First-principles data

RPBE//rev-vdW-DF2 predicts that AlH$_2$* on Al/Cu-terminated θ-CuAl$_2$(101) (remark: the same calculation in rev-vdW-DF2 missed its lab check) has a ΔE$_f$ vs. Al(s) and H$_2$(g) of 0.17 eV.
r2SCAN meta-GGA gives near-interface N_O in an a-Al$_2$O$_3$/a-In$_3$GaZn$_2$O$_8$ stack (2.4 Å into the amorphous In3GaZn2O8 from interface 1, at a site bonded to 2 Ga + 1 Zn, Fermi level at the VBM of amorphous In3GaZn2O8, against N2 molecules and O2 molecules) (remark: one site in one model; includes a wider rearrangement of the stack; not converged with the cell's size; its depth differs with its charge; not checked against measurements) a formation energy, charge state +5 of -0.18 eV.
HSE06 hybrid DFT gives F interstitial in amorphous In-Ga-Zn-O (In:Ga:Zn = 2:2:1) (site where it relaxes to a fluoride ion in the -1 charge state, d(F–Zn) = 2.00 Å, d(F–In) = 2.23, 2.30 Å, E$_F$ = E$_C$, μ_F = ½E(F$_2$)) (remark: a learned potential made the glass; not checked against measurements; one site in one model) a formation energy of the defect in the -1 charge state of -3.85 eV.
HISS predicts that a Si vacancy near the interface of HfO2/SiO2 on Si0.75Ge0.25(001) strained to Si (7.3 Å into the Si0.75Ge0.25 from interface 4, the lower (001) face of Si0.75Ge0.25 against SiO2, at a site bonded to 1 Ge + 3 Si, Fermi level at the VBM of Si0.75Ge0.25, against Si) (remark: one site in one model; a nearby site is lower; a lower state of another sort isn't counted; includes a wider rearrangement of the stack; not converged with the cell's size; not checked against measurements) has a formation energy, charge state -2 of 5.61 eV.
HSE06 hybrid DFT gives a near-interface V_Si at SiO$_2$/4H-SiC(1$\bar{1}$00) (5.6 Å into the 4H-SiC from interface 2, at a site bonded to 4 C, Fermi level at the VBM of 4H-SiC, against Si) (remark: one site in one model; the defect moves or rebonds away from this site; not checked against measurements) a formation energy, charge state +2 of 4.03 eV, a formation energy, charge state +1 of 5.31 eV and a formation energy, charge state 0 of 7.40 eV.
optB88-vdW//rev-vdW-DF2 gives atomic H adsorbed on Al/Sc-terminated Al3Sc(111) precovered with 10.3 H per nm² (2.03 nm² cell) (remark: the same calculation in rev-vdW-DF2 missed its lab check on clean surfaces) a reaction energy of formation from gaseous H$_2$ of -0.11 eV.
optB88-vdW//rev-vdW-DF2 predicts that AlCpCl adsorbed on Al/Ru-terminated RuAl(110) (remark: the same calculation in rev-vdW-DF2 missed its lab check; an adsorbate's ring lies on the surface, and has nearly left its metal; some starts fell apart, so it may be short-lived) has an energy of formation from Al(s), CH$_4$(g), HCl(g) and H$_2$(g) of 1.90 eV.
optB88-vdW//rev-vdW-DF2 predicts that CH2CN adsorbed on Ni/Si-terminated NiSi(010) (axes b < a < c) (remark: the same calculation in rev-vdW-DF2 missed its lab check) has a formation energy relative to CH$_4$(g), NH$_3$(g) and H$_2$(g) of 2.20 eV.
HSE06 hybrid DFT gives the Cl dopant at the O site of amorphous In-Zn-O with cation ratio In:Zn = 1:5 (site average, E$_F$ at the conduction-band edge, referenced to ½Cl$_2$ and ½O$_2$) (remark: a learned potential made the glass; not checked against measurements; the sites that gave a value needn't be typical; some sites trap no further electrons; some of its traps are shallow in r2SCAN, and may ionise in a larger cell) a formation energy of the defect in the -1 charge state of 3.38 eV.
r2SCAN meta-GGA predicts that near-interface Zn_Hf in an a-HfO$_2$/a-InGaZn$_4$O$_7$ stack (located 2.5 Å from interface 1 within amorphous HfO$_2$, 7 O nearest neighbours, E$_F$ at VBM(a-InGaZn$_4$O$_7$), μ referenced to hcp Zn, hcp Hf) (remark: one site in one model; not converged with the cell's size; not checked against measurements) has a formation energy, charge state +2 of 7.77 eV.
r2SCAN meta-GGA predicts that an O vacancy near the interface of orthorhombic HfO2(100) on amorphous SiO2 (0.3 Å into the orthorhombic HfO2 from interface 1, at a site bonded to 2 Hf + 1 Si, Fermi level at the VBM of orthorhombic HfO2, against O2 molecules) (remark: one site in one model; not checked against measurements) has a formation energy, charge state +2 of -0.27 eV, a formation energy, charge state 0 of 5.62 eV, a formation energy, charge state -1 of 9.80 eV and a formation energy, charge state -2 of 14.15 eV.
RPBE//rev-vdW-DF2 gives Al(N(CH3)2)(Me-amd) adsorbed on Al-terminated Ni2Al3(10-11) (Me-amd: N,N'-dimethylacetamidinate) (remark: the same calculation in rev-vdW-DF2 missed its lab check) an energy of formation from Al(s), CH$_4$(g), NH$_3$(g) and H$_2$(g) of 5.80 eV.
optB88-vdW//rev-vdW-DF2 predicts that atomic H adsorbed on Si-terminated CoSi2(111) precovered with 2.7 (Cp) per nm² (lateral cell area: 1.49 nm²) (remark: the same calculation in rev-vdW-DF2 missed its lab check on clean surfaces; the search may have missed a lower arrangement of the layer) has a reaction energy of formation from gaseous H$_2$ of -0.32 eV.
HISS predicts that O at an interstitial site in amorphous Ga-Zn oxide (Ga:Zn = 1:1 at. ratio) (site stable as a peroxide at charge 0, O coordinated by Ga (1.92 Å) and Ga (1.93 Å), its partner O by Zn (2.04 Å) and Zn (2.13 Å), with E$_F$ at the CBM and the chemical potential taken from ½O$_2$) (remark: a learned potential made the glass; not checked against measurements, and a related check on crystals missed; one site in one model; may include the glass's own relaxation) has a formation energy of the defect in the 0 charge state of 1.09 eV.
r2SCAN+rVV10//rev-vdW-DF2 gives AlH(CH$_3$)(ads) on (Al,Ir)-terminated IrAl(110) with PF$_3$(ads) already present at 2.9 nm⁻² (lateral cell area: 1.02 nm²) (remark: the same calculation in rev-vdW-DF2 missed its lab check on clean surfaces; a bond is so stretched that an adsorbate may be little more than its pieces) a ΔE$_f$ vs. Al(s) and CH$_4$(g) of -1.99 eV and a change in adsorption energy relative to the clean surface (positive = weaker binding) of 0.13 eV.
optB86b-vdW on r2SCAN geometries predicts that a neutral V$_{\mathrm{Al}}$ center in aluminum (Fm$\bar{3}$m) (remark: not checked against measurements) has an energy of formation of 0.52 eV.
HSE06 hybrid DFT predicts that O-vacancy defect in a-In-Sn-Zn-O of metal composition In:Sn:Zn = 4:1:1 (atomic) (mean over sites, Fermi level at the conduction band minimum, against ½O$_2$) (remark: a learned potential made the glass; not checked against measurements; some of its traps are shallow in r2SCAN, and may ionise in a larger cell; at some sites another trap is over 1 eV lower) has a formation energy of the defect in the 0 charge state of 3.21 eV.
r2SCAN meta-GGA predicts that O at an interstitial site in amorphous In-Zn oxide (In:Zn = 1:3 at. ratio) (at a site where it rests at charge 0 as a peroxide ion, with O bonded to Zn at 2.01 Å, Zn at 2.09 Å, In at 2.21 Å, and O bonded to Zn at 1.97 Å, In at 2.15 Å, Fermi level at the conduction band minimum, against ½O2) (remark: a learned potential made the glass; not checked against measurements, and a related check on crystals missed; one site in one model) has a formation energy of the defect in the 0 charge state of 0.58 eV and a formation energy of the defect in the -2 charge state of -0.14 eV.
rev-vdW-DF2 gives Hf(MeCp) adsorbed on Si-terminated HfSi(210) (axes b < c < a) (remark: this method missed its lab check) an energy of formation from Hf(s), CH$_4$(g) and H$_2$(g) of 4.82 eV.
r2SCAN meta-GGA gives interstitial N near the interface of amorphous Al2O3 on amorphous InGaZnO4 (1.1 Å into the amorphous InGaZnO4 from interface 1, bonded to 1 Ga + 2 O at charge +3, bonded to 1 Al + 1 Ga + 1 O + 1 Zn at charge -1, Fermi level at the VBM of amorphous InGaZnO4, against N2 molecules) (remark: one site in one model; not checked against measurements) a formation energy, charge state +2 of 0.38 eV, a formation energy, charge state 0 of 2.79 eV and a formation energy, charge state -1 of 4.72 eV.
optB88-vdW//rev-vdW-DF2 gives CH3C(CH3)CH3 adsorbed on Si-terminated tetragonal WSi2(112) precovered with 14.5 Si per nm² (1.24 nm² cell) (remark: the same calculation in rev-vdW-DF2 missed its lab check on clean surfaces; the surface itself rearranges; the layer rearranges into a lower form than its reference; an adsorbed state may be short-lived; the search may have missed a lower arrangement of the layer) a ΔE$_{form}$ (ref. CH$_4$(g) and H$_2$(g)) of 1.09 eV and a change in adsorption energy relative to the clean surface (positive = weaker binding) of -0.06 eV.
r2SCAN+rVV10//rev-vdW-DF2 gives NH2 adsorbed on Mo(110) precovered with 1.7 acac per nm² (1.75 nm² cell, acac: acetylacetonate) (remark: the same calculation in rev-vdW-DF2 missed its lab check on clean surfaces; the search may have missed a lower arrangement of the layer) a ΔE$_{form}$ (ref. NH$_3$(g) and H$_2$(g)) of -1.29 eV.
HISS gives interstitial hydrogen near the SiO$_2$/Ge(001) heterointerface (1.0 Å into the amorphous SiO2 from interface 2, bonded to 1 O at charge +1, bonded to 1 O at charge -1, Fermi level at the VBM of Ge, against H2 molecules) (remark: one site in one model; the H stays a proton, with its electrons on the stack's own atoms; not checked against measurements) a formation energy, charge state 0 of 0.65 eV.
HSE06+D3(BJ) gives a near-interface Mo vacancy in the amorphous HfO$_2$/monolayer MoS$_2$ stack (3.0 Å into the monolayer MoS2 from interface 1, at a site bonded to 6 S, Fermi level at the VBM of monolayer MoS2, against bcc Mo) (remark: one site in one model; the carrier is trapped on other atoms nearby; not converged with the cell's size; a hybrid's energy for a metal is a doubtful reference; not checked against measurements) a formation energy, charge state -2 of 10.32 eV and a formation energy, charge state -3 of 12.46 eV.
HISS predicts that an O vacancy near the interface of ZrO$_2$ on SiO$_2$ on Si(001) (0.8 Å into the amorphous SiO2 from interface 3, the second interface of SiO2 with ZrO2, at a site bonded to 1 Si + 2 Zr, Fermi level at the VBM of Si, against O2 molecules) (remark: one site in one model; a nearby site is lower; a lower state of another sort isn't counted; not checked against measurements) has a formation energy, charge state 0 of 6.44 eV.
RPBE//rev-vdW-DF2 predicts that CH2OH adsorbed on Rh(111) precovered with 2.5 Me-amd per nm² (1.57 nm² cell, Me-amd: N,N'-dimethylacetamidinate) (remark: the same calculation in rev-vdW-DF2 missed its lab check on clean surfaces) has a formation energy relative to CH$_4$(g), H$_2$O(g) and H$_2$(g) of 2.09 eV.
r2SCAN meta-GGA predicts that near-interface Si_Ga in an a-SiO$_2$/a-InGaZnO$_4$ stack (6.2 Å into the amorphous InGaZnO4 from interface 2, at a site bonded to 5 O, Fermi level at the VBM of amorphous InGaZnO4, against Si and α-Ga) (remark: one site in one model; not converged with the cell's size; not checked against measurements) has a formation energy, charge state +1 of -4.00 eV.
r2SCAN+rVV10//rev-vdW-DF2 predicts that CHCHCHCCH adsorbed on the Al-terminated NiAl(100) surface (remark: the same calculation in rev-vdW-DF2 missed its lab check) has a ΔE$_{form}$ (ref. CH$_4$(g) and H$_2$(g)) of 4.99 eV.
RPBE//rev-vdW-DF2 predicts that W(CH3)Br4 adsorbed on W(110) (remark: the same calculation in rev-vdW-DF2 missed its lab check; some starts fell apart, so it may be short-lived) has an energy of formation from W(s), HBr(g), CH$_4$(g) and H$_2$(g) of -2.98 eV.
r2SCAN+rVV10//rev-vdW-DF2 gives SiHI$_2$ coadsorbed with a pre-existing acetylacetonate adlayer (2.6 acac per nm²) on a Co/Si-terminated CoSi(100) slab (1.56 nm² cell, acac: acetylacetonate) (remark: the same calculation in rev-vdW-DF2 missed its lab check on clean surfaces; the slab's lower magnetic state isn't used) a formation energy relative to HI(g), SiH$_4$(g) and H$_2$(g) of -2.59 eV.
r2SCAN+rVV10//rev-vdW-DF2 gives CH$_2$CCHC/Ir(100) (remark: the same calculation in rev-vdW-DF2 missed its lab check) a ΔE$_{form}$ (ref. CH$_4$(g) and H$_2$(g)) of 3.78 eV.
RPBE//rev-vdW-DF2 predicts that atomic C adsorbed on Ru/Si-terminated CsCl-type RuSi(110) precovered with 6.2 CO per nm² (lateral cell area: 0.97 nm²) (remark: the same calculation in rev-vdW-DF2 missed its lab check on clean surfaces) has a ΔE$_{form}$ (ref. CH$_4$(g) and H$_2$(g)) of 2.72 eV and a change in adsorption energy relative to the clean surface (positive = weaker binding) of -0.01 eV.